Calculated properties

r2SCAN+rVV10 predicts that Hg2SnSTeSe (space group Cmcm) has a mean density of states in a window of roughly ±0.4 eV centred on E_F of 0.321 states/eV per atom.
DFT-PBEsol predicts that SnGe2SSe2 (space group P3m1) (remark: doubtful: the cell is unstable against strain in DFT) has an elastic stiffness constant C11 of 108.2 GPa, an elastic stiffness constant C12 of 24.16 GPa, an elastic stiffness constant C13 of 32.70 GPa, an elastic stiffness constant C33 of 55.69 GPa and an elastic stiffness constant C44 of 5.00 GPa.
DFT-PBEsol predicts that CdSb2SeSCl2 (space group Cm) has a mean distance d_avg of the 12 nearest atoms from the Cd site of 3.389 Å.
DFT-r2SCAN predicts that Co4FePtNi12 (space group P-1) has a net magnetization of 1.08 μB/atom.
DFT-r2SCAN gives wolframite-type MnMoO4 (space group P2/c) (remark: doubtful) a shortest Mo–neighbor distance in the first coordination shell of 1.794 Å.
DFT (LDA) predicts that Nb4Ga3 (space group P6/mmm) has a mean atomic volume of 15.8 Å3/atom.
SevenNet-l3i5 (machine-learned potential) predicts that Hf2VAl (space group P4/mmm) has a B_0 of 131 GPa.
HSE06+D3(BJ) predicts that Hf2VS2Se4 (space group P-3m1) (remark: doubtful) has a calculated bandgap of 0.37 eV.
DFT-HSE06 predicts that Y4In3GaO12 (space group P-1) has a calculated direct gap E_g,dir of 4.413 eV.
DFT-PBEsol gives Ba3NiO4 (space group R-3c) (uniaxially strained by +2% along [0001]) a mean atomic volume of 18.0 Å3/atom.
DFT-PBEsol predicts that TaNbPt (space group Fmmm) has a B_0 of 241 GPa.
DFT-r2SCAN predicts that Zr5TaGe4 (space group P4/m) (-1% isotropic strain within the (001) plane) has an elastic strain energy of 3.573 meV per atom and an average of the two in-plane principal stresses (tension taken as positive) of -2.955 GPa.